Computed values

orthorhombic Tc<sub>2</sub>Ru<sub>5</sub>Ir in Amm2, recoil-free γ-ray resonance absorption by iridium-193 by r2SCAN meta-GGA -> Ir Mössbauer shift δ (w.r.t. Ir metal) 1.22 mm/s
ZnIrAsO6 in P-31c, 193Ir Mössbauer spectrum by r2SCAN meta-GGA -> Ir Mössbauer shift δ (w.r.t. Ir metal) -0.13 mm/s
TiV2Ir in P42/mmc, 193Ir Mössbauer spectrum by r2SCAN meta-GGA -> Ir Mössbauer shift δ (w.r.t. Ir metal) 2.29 mm/s
trigonal LaIr<sub>2</sub>O<sub>6</sub> in P-31m, recoil-free γ-ray resonance absorption by iridium-193 by r2SCAN meta-GGA -> Ir Mössbauer shift δ (w.r.t. Ir metal) -0.57 mm/s
tetragonal Ti<sub>2</sub>MnIr in P4/mmm, recoil-free γ-ray resonance absorption by iridium-193 by r2SCAN meta-GGA -> Ir Mössbauer shift δ (w.r.t. Ir metal) 1.36 mm/s
tetragonal Zr<sub>2</sub>FeIr in P4/mmm, recoil-free γ-ray resonance absorption by iridium-193 by r2SCAN meta-GGA -> Ir Mössbauer shift δ (w.r.t. Ir metal) 1.58 mm/s
tetragonal ScIrZn<sub>2</sub> in I4/mmm, recoil-free γ-ray resonance absorption by iridium-193 by r2SCAN meta-GGA -> Ir Mössbauer shift δ (w.r.t. Ir metal) 0.29 mm/s
rhombohedral La<sub>8</sub>Ir<sub>3</sub>PTe<sub>3</sub> in R-3m, recoil-free γ-ray resonance absorption by iridium-193 by r²SCAN+rVV10 -> Ir Mössbauer shift δ (w.r.t. Ir metal) 3.73 mm/s